{"formula": "Zn replacing Al near the interface of an amorphous Al₂O₃ layer on amorphous InGa₃Zn₂O₈", "case": "0.2 Å deep in the a-InGa₃Zn₂O₈ layer measured from interface 1, bonded to 5 O", "xc": "HSE06", "remark": "one site in one model; a metastable level; the glass itself may hold the carrier; this method missed its lab check; includes rebonding", "vertical level above valence band of amorphous InGa3Zn2O8 (charge 0 to -1) [eV]": 2.88, "relaxation energy after the vertical transition (charge 0 to -1) [eV]": 2.07, "mass-weighted displacement ΔQ between the charge states (0/-1) [amu^½ Å]": 6.1}